Simulation summary

Pd4GeSi (P4/mmm) by hybrid DFT (HSE06) => electronic DOS in a window of about ±0.2 eV centered on the Fermi energy 0.244 states/eV per atom
orthorhombic ordered Cs0.5Rb1.5MnSb2 (Amm2, orthorhombic) by TASK (remark: doubtful) => electronic DOS in a window of about ±0.2 eV centered on the Fermi energy 0.452 states/eV per atom
Pt5Zn3 (Cmmm) by DFT (LDA) => electronic DOS in a window of about ±0.2 eV centered on the Fermi energy 0.550 states/eV per atom
rhombohedral Al2B3N3Sb2 (R3m, rhombohedral) by vdW-DF2 => electronic DOS in a window of about ±0.2 eV centered on the Fermi energy 0.234 states/eV per atom
rhombohedral AlRuBi2O6 (R-3, rhombohedral), +1% (0001) biaxial strain by DFT-PBEsol => electronic DOS in a window of about ±0.2 eV centered on the Fermi energy 0.445 states/eV per atom, spin polarization near EF -87.50 %, highest spin moment of any atom 0.724 μ_B, E(ε) − E(0) 2.612 meV/atom, mean biaxial stress (tension positive) 3.865 GPa
tetragonal Al3Pt2Ta (P4/mmm, tetragonal) by SCAN => electronic DOS in a window of about ±0.2 eV centered on the Fermi energy 0.386 states/eV per atom
CrRuGa (P3m1) by rMGGAC (remark: doubtful) => electronic DOS in a window of about ±0.2 eV centered on the Fermi energy 0.670 states/eV per atom, spin polarization near EF -53.50 %, highest spin moment of any atom 3.330 μ_B
tetragonal InRh2Pu2 (P4/mbm, tetragonal), [110], [001] shear strain component = +1.5% by DFT (r2SCAN) => electronic DOS in a window of about ±0.2 eV centered on the Fermi energy 1.347 states/eV per atom, spin polarization near EF 70.42 %, highest spin moment of any atom 4.959 μ_B
Ta3PdAu2 (P4/mmm), on the lattice of Ta3PdPt2 by rVV10 => electronic DOS in a window of about ±0.2 eV centered on the Fermi energy 0.644 states/eV per atom
rhombohedral Y4N3 (R-3m, rhombohedral) by mTASK => electronic DOS in a window of about ±0.2 eV centered on the Fermi energy 0.230 states/eV per atom
rhombohedral TaZrHfTe6 (R3, rhombohedral) by HSE06+D3(BJ) => electronic DOS in a window of about ±0.2 eV centered on the Fermi energy 0.381 states/eV per atom
rhombohedral CoRu3Sc2 (R-3m, rhombohedral), +2% uniaxial strain parallel to [0001] by WC => electronic DOS in a window of about ±0.2 eV centered on the Fermi energy 0.921 states/eV per atom, spin polarization near EF -22.94 %, highest spin moment of any atom 0.492 μ_B
blue gold (In2Au), [111] axis strained by +1.5%, remaining dimensions unchanged by hybrid DFT (HSE06) => electronic DOS in a window of about ±0.2 eV centered on the Fermi energy 0.308 states/eV per atom, mean carrier speed at the Fermi energy 13.76 10⁵ m/s
cubic InPd (Pm-3m, cubic), +3.6% (110) biaxial strain by GAM => electronic DOS in a window of about ±0.2 eV centered on the Fermi energy 0.366 states/eV per atom, E(ε) − E(0) 26.82 meV/atom, mean biaxial stress (tension positive) 6.081 GPa
rhombohedral ordered Mg0.5Zn0.5TaPt2 (R-3m, rhombohedral), lattice parameters set to MgHf2Pt4Zn values by DFT-PBEsol (remark: doubtful: a control may not isolate what it is meant to, or may not be quite as described) => electronic DOS in a window of about ±0.2 eV centered on the Fermi energy 0.607 states/eV per atom
tetragonal Rh4AlHf5 (P4/mmm, tetragonal) by r2SCAN-L => electronic DOS in a window of about ±0.2 eV centered on the Fermi energy 0.797 states/eV per atom
triclinic Al4PdAg3Mg2 (P1, triclinic), +1.6% uniaxial strain parallel to [100] by DFT (r2SCAN) => electronic DOS in a window of about ±0.2 eV centered on the Fermi energy 0.269 states/eV per atom, E(ε) − E(0) 1.525 meV/atom, uniaxial stress (tension positive) 1.472 GPa
hexagonal AuNiSr2 (P63/mmc, hexagonal) by r2SCAN+rVV10 => electronic DOS in a window of about ±0.2 eV centered on the Fermi energy 0.727 states/eV per atom
tetragonal CuNi6Mn (P4/mmm, tetragonal) by PBEsol+SOC => electronic DOS in a window of about ±0.2 eV centered on the Fermi energy 1.213 states/eV per atom, highest spin moment of any atom 3.128 μ_B, maximum absolute m_orb over all atomic sites 0.044 μ_B
tetragonal Sn7Au2Ca (I4/mmm, tetragonal) by HSE12 => electronic DOS in a window of about ±0.2 eV centered on the Fermi energy 0.383 states/eV per atom
cubic CoIrScGe (F-43m, cubic) by DFT (r2SCAN) => electronic DOS in a window of about ±0.2 eV centered on the Fermi energy 0.295 states/eV per atom, mean carrier speed at the Fermi energy 5.241 10⁵ m/s, spin polarization near EF 79.46 %, highest spin moment of any atom 1.309 μ_B
tetragonal VTaTi2N2 (P4mm, tetragonal) by DFT-PBEsol => electronic DOS in a window of about ±0.2 eV centered on the Fermi energy 0.496 states/eV per atom, polycrystalline shear modulus in the Voigt-Reuss-Hill approximation 112.5 GPa, VRH Young's modulus 291.8 GPa, elastic tensor component C11 363.0 GPa, elastic tensor component C12 167.1 GPa, elastic tensor component C13 169.9 GPa
tetragonal Al2CoCu (P4/mmm, tetragonal) by DFT (r2SCAN) => electronic DOS in a window of about ±0.2 eV centered on the Fermi energy 0.492 states/eV per atom, mean carrier speed at the Fermi energy 4.955 10⁵ m/s
hexagonal Ni7V (P-6m2, hexagonal), lattice parameters set to HfNi7 values by DFT (r2SCAN) (remark: doubtful: the average over energy may be far from the value at the Fermi level itself, and can even change the other way) => electronic DOS in a window of about ±0.2 eV centered on the Fermi energy 1.432 states/eV per atom